Formula, System, Functional, Remark, Energy relative to the polar o-phase (Pca2_1) film [meV per formula unit]
"Hf0.5Zr0.5O2:Ba (Pca2₁, 3.12% cation-site substitution, 1.56% of O sites vacant for charge balance)", "in-plane lattice fixed to the polar phase's (001) plane at 0% biaxial strain, most stable orientation of this phase, one Zr16Hf15BaO63 special quasirandom structure", DFT-PBEsol, not checked against measurements, 0.0